First-principles data

Q: What does HSEsol+SOC give for Hf3PtSe8 in P-3m1, #164?
A: The theoretical band gap is 0.7 eV.

Task: estimate the HISS result for CuRh2 in P-3m1, #164.
Answer: theoretical band gap 0.0 eV

Q: What does HSE06 give for Cd2Mg3S2Te3 in R3m (-1% biaxial strain in the (0001) plane)?
A: The theoretical band gap is 1.4 eV.

Task: estimate the DSH result for Lu2CrO6 in I-42m.
Answer: theoretical band gap 4.8 eV